{"formula": "Cl/Si(100)-(2×1) (two Cl per dimer, one on each atom)", "case": "one impact of a neutral 75 eV Ar atom, θi = 0°, aim point 0.1 Å off the centre of the largest gap between the top atoms, impact parameters 1.90 Å to Si (1.2 Å below the top) and 0.15 Å to Si (2.5 Å below the top), T = 0 K, depth zero at the host's topmost atom and positive inward", "xc": "r²SCAN molecular dynamics", "remark": "one trajectory, not a mean", "kinetic energy of the projectile (at 523.4 fs) [eV]": 0.07}
{"formula": "aminated monoclinic HfO2(001), with 3.8 bridging NH2 and 3.8 bridging OH per nm², after adding 3.8 HF per nm²", "case": "one impact of a neutral 25 eV Ar atom, incident along the normal, on a line that passes 0.12 Å from F 0.3 Å above the top and 1.94 Å from Hf 0.8 Å below the top, slab at 0 K, at the moment of the greatest force on the projectile", "xc": "r²SCAN molecular dynamics", "remark": "the total energy wasn't well conserved; one trajectory, not a mean", "kinetic energy of the projectile [eV]": 11.51}